SnTiS$_{2}$Se$_{2}$ (space group P3m1), $\mathrm{S_{Sn}}^{0}$ center, 24-atom cell, from the pure elements / SevenNet-l3i5 (machine-learned potential) (remark: doubtful: it includes the strain energy of another functional's geometry) / E$_{f}$: 2.76 eV
AlSb (aluminum antimonide) (space group F$\bar{4}$3m) / PET-MAD-S 1.6 (machine-learned potential) / maximum phonon frequency at Γ (simulation cell): 331.8 cm^-1
SiH (space group P$\bar{3}$m1), nanosheet, 5 layers / rev-vdW-DF2 / IP: 5.33 eV
Al$_{3}$InMg$_{2}$O$_{8}$ (space group Cm) / DFT-PBE / formation enthalpy: -2.58 eV per atom
B2 RuTi (space group Pm$\bar{3}$m), $\mathrm{V_{Ru}}^{0}$ center, 32-atom cell, Ti-rich / revTPSS (remark: doubtful: it includes the strain energy of another functional's geometry) / E$_{f}$: 1.68 eV
IrRu (space group P$\bar{6}$m2), (11$\bar{2}$0) slab, 6.8 Å film / DFT-PBE (remark: doubtful: it includes the strain energy of another functional's geometry) / surface energy γ: 3.25 J m⁻²
Si$_{5}$C$_{3}$Ge$_{2}$ (space group C2), $\mathrm{V_{Si}}^{0}$ center (site 2 of 3), 30-atom cell, from the pure elements / DFT-PBEsol / E$_{f}$: 3.66 eV
RbCdBr$_{3}$ (rubidium cadmium bromide) (space group Pm$\bar{3}$m) / DFT-r2SCAN / maximum phonon frequency at Γ (simulation cell): 189.8 cm^-1
rock salt barium selenide, (1 1 0) slab, 11.6 Å film / DFT-PBE / E$_{vac}$ − E$_{CBM}$: 2.26 eV; vs experiment: BaSe (cubic, Fm-3m): electron affinity 0.95 eV (298 K)
Mn$_{2}$BaSb$_{2}$ (space group I4/mmm), $\mathrm{V_{Sb}}^{0}$ center, 25-atom cell / DFT-PBEsol (remark: doubtful: the moment doesn't fit the electron count, so bands are partly filled on this k-mesh) / total spin moment m$_{s}$ of the cell: 0.852 μB / maximum site-projected spin moment: 3.556 μB
FeSnAs (space group Pmn21), (100) surface, 4.5 Å film / DFT-PBEsol (remark: doubtful) / surface energy γ: 1.24 J m⁻²
Pb$_{2}$ZrTiO$_{6}$ (PZT 50/50) (space group Amm2), (0 1 0) slab, 12.0 Å film / DFT-PBE / IP: 5.30 eV